Calculations on rhombohedral PbZnTe2 in #160 with PBE (remark: without LO-TO splitting) yield a highest optical phonon frequency at Γ of 164 1/cm.
Calculations on rhombohedral Sc2CO in #160 with PBE (remark: without LO-TO splitting) yield a highest optical phonon frequency at Γ of 660 1/cm.
With PET-OMat-S+D3(BJ) (machine-learned potential), we obtain for monoclinic Ge3Si3N8 in #5 (remark: without LO-TO splitting) a highest optical phonon frequency at Γ of 913 1/cm.
With r2SCAN+rVV10, we obtain for monoclinic ZrPdS4 in #10 (remark: without LO-TO splitting) a highest optical phonon frequency at Γ of 338 1/cm.